PBEsol gives C5 Si3 (space group P-43m, no. 215) a shear modulus (VRH average) of 219.0 GPa, an E_VRH of 508.3 GPa, a highest Γ-point phonon frequency of the simulation cell of 888.9 cm⁻¹, an alloy formation energy referenced to the Fd-3m phases of silicon and carbon of 152.0 meV/atom, a Hill-averaged Poisson ratio of 0.161 and a H_V (empirical estimate) of 33.07 GPa. LDA gives defect chalcopyrite HgAl2Se4 (space group I-4, no. 82) a shear modulus (VRH average) of 21.71 GPa, an E_VRH of 55.34 GPa, an elastic stiffness c11 of 58.60 GPa, an elastic stiffness c12 of 27.15 GPa and an elastic stiffness c13 of 34.59 GPa. PET-OMAD-S (machine-learned potential) predicts that Al1 Ga2 Sb3 (space group P3m1, no. 156) has a shear modulus (VRH average) of 27.26 GPa, an E_VRH of 68.84 GPa, an elastic stiffness c11 of 89.82 GPa, an elastic stiffness c12 of 30.10 GPa, an elastic stiffness c13 of 24.57 GPa and an elastic stiffness c33 of 97.02 GPa. PET-MAD-S 1.6 (machine-learned potential) gives Al2 C2 Nb3 W1 (space group P3m1, no. 156) a shear modulus (VRH average) of 126.5 GPa, an E_VRH of 309.9 GPa, an elastic stiffness c11 of 335.8 GPa, an elastic stiffness c12 of 102.5 GPa, an elastic stiffness c13 of 116.4 GPa and an elastic stiffness c33 of 345.2 GPa.